1. RhAl (CsCl prototype), Σ3 (112)[1-10] symmetric tilt grain boundary, Mn on Al site, Al-site substitution at the site of greatest compression, GB area per solute 0.87 nm²: r2SCAN meta-GGA (remark: not checked against measurements) ΔE_seg from a substitutional site in bulk RhAl (negative = attractive) 0.10 eV